Simulation summary

($\bar{1}$11)-oriented monoclinic ZrO$_{2}$ after surface hydroxylation (4.5 × 10¹⁴ OH/cm² in bridging sites), C atom (bonded to 3 H and N; one of 4 alike) of intact adsorbed Hf(NEtMe)4, coverage 0.75 × 10¹⁴ cm⁻²
functional: HSE06 ΔSCF on r2SCAN+rVV10 geometries
remark: not checked against measurements; at best metastable, as a reacted form is lower; a bond of the surface opens
core-level C 1s binding-energy shift relative to C bonded to 3 H and N in gaseous Hf(NEtMe)4, a mean over 4 such atoms: -1.21 eV